Task: estimate the WC result for MgMnSe2 (P4/mmm) (at 10 GPa) (remark: not the ground state).
Answer: near-Fermi-level density of states (DOS, window half-width ≈ 0.4 eV) 0.388 states/eV per atom, spin polarization near the Fermi level -18.47 % and largest on-site spin moment 3.828 Bohr magnetons

Q: What does r²SCAN give for trigonal Pt2Co5Ni3 (P3m1) (external pressure of 5 GPa)?
A: The net magnetization is 1.2 μB/atom.

Q: What does PBEsol give for tetragonal RhCu3Pd2 (P4/mmm)?
A: The near-Fermi-level density of states (DOS, window half-width ≈ 0.2 eV) is 1.163 states/eV per atom, the spin polarization near the Fermi level is -13.84 % and the largest on-site spin moment is 0.381 Bohr magnetons.

Task: estimate the PBEsol result for trigonal AlB2NSb2 (P3m1).
Answer: average volume per atom 16 Å^3/atom

Task: estimate the HSE06+D3(BJ) result for triclinic C3H6N10O3 (P1) (external pressure of 4 GPa).
Answer: theoretical energy band gap 2.1 eV

Task: estimate the PBEsol result for FeNi6 (R-3m).
Answer: net magnetization 0.9 μB/atom

Task: estimate the r²SCAN result for Zr6InSi (P-6m2).
Answer: E_f -0.3 eV/atom

Q: What does PBEsol+DMFT give for FeRhAl2 (P4/mmm) (on the lattice of FeCoAl2)?
A: The theoretical energy band gap is 0.0 eV.

Q: What does sX-LDA give for trigonal SrLaZn2Si2 (P-3m1) ((0001) in-plane biaxial strain of +2.25%)?
A: The near-Fermi-level density of states (DOS, window half-width ≈ 0.2 eV) is 0.394 states/eV per atom.

Q: What does PET-OMat-S (machine-learned potential) give for tetragonal V4Mn5 (I4/mmm)?
A: The E_f is -0.2 eV/atom.

Task: estimate the HSE06 result for Cd3Zn3SSe5 (Cm).
Answer: average volume per atom 25 Å^3/atom

Task: estimate the PET-OMat-S (machine-learned potential) result for triclinic MnWCr10 (P-1).
Answer: bulk modulus K 199 GPa

Task: estimate the N12 result for Sr4GeTeSe4 (I4/m).
Answer: average volume per atom 30 Å^3/atom

Q: What does r2SCAN+D3(BJ) give for C7H3F2As (P21/m)?
A: The theoretical energy band gap is 2.4 eV.

Q: What does PBEsol give for MoMnCrO6 (P312) (remark: not the ground state; doubtful)?
A: The E_f is -1.9 eV/atom.

Task: estimate the PBEsol result for orthorhombic ordered In0.5Ga0.5Se0.25Te0.75 (Fmm2).
Answer: theoretical energy band gap 0.0 eV

Q: What does PBEsol give for trigonal ordered Mg0.5Hg0.5S (P3m1) (external pressure of 2 GPa)?
A: The theoretical minimum direct energy gap is 0.808 eV.

Q: What does SOGGA11 give for Hf3NbCN2 (Imm2)?
A: The near-Fermi-level density of states (DOS, window half-width ≈ 0.2 eV) is 0.423 states/eV per atom.

Task: estimate the CHGNet 0.3.0 (machine-learned potential) result for Pu2Co (P-62m) (+2.4% biaxial strain in the (0001) plane).
Answer: average volume per atom 21 Å^3/atom

Task: estimate the r²SCAN result for cubic LuCu6N8 (Fm-3m) (constrained to the LuCu6O8 lattice).
Answer: net magnetization 0.2 μB/atom

Task: estimate the PBEsol result for a 2D sheet of ScGeBiTe4 (ε_biax = +0.75% in plane) (remark: doubtful).
Answer: ionization potential (IP) 5.7 eV

Task: estimate the PBEsol result for orthorhombic ordered HfSn0.5Ge0.5O4 (Cmmm).
Answer: me* 0.34 m_0

Q: What does r²SCAN give for trigonal TlInBiH (P3m1)?
A: The me* is 0.17 m_0.

Q: What does r²SCAN give for tetragonal Sc2CoIn8 (P4/mmm)?
A: The average volume per atom is 22 Å^3/atom.

Task: estimate the rMS-RPBEl result for C12H8AgN5Te3 (C2) (remark: doubtful: it includes the strain energy of another functional's geometry).
Answer: E_f 0.2 eV/atom

Q: What does r2SCAN+D3(BJ) give for rhombohedral PtZr2S3Se3 (R3)?
A: The average volume per atom is 23 Å^3/atom.

Task: estimate the GW (G₀W₀@r2SCAN) result for orthorhombic AlVO4 (Cmcm).
Answer: theoretical energy band gap 5.5 eV

Q: What does HSE06 give for monoclinic LaYFe2CSi2 (Cm)?
A: The average volume per atom is 16 Å^3/atom.

Q: What does r²SCAN give for cubic Cs2HfBr6 (constrained to the Cs2PoBr6 lattice)?
A: The lowest Γ-point phonon frequency excluding acoustic modes (imaginary reported as negative) is 25.48 cm⁻¹, the ⟨ε∞⟩ is 3.001, the n∞ (orientational average) is 1.732 and the extraordinary minus ordinary refractive index is 0.000.

Q: What does HSE06 give for wolframite-type GaTaO4 (P2/c) (-1% biaxial strain in the (010) plane)?
A: The maximum distance from O to its first-shell neighbors is 2.118 Å and the (010) out-of-plane strain is 0.961 %.

Task: estimate the PBEsol result for rhombohedral HfTaV2O6 (R3) (external pressure of 10 GPa).
Answer: net magnetization 0.1 μB/atom

Q: What does r2SCAN+SOC give for tetragonal Sr2FeTaO6 (P4/mmm) (remark: doubtful: the k-mesh, or the interpolation on it, may be too coarse)?
A: The net magnetization is 0.5 μB/atom.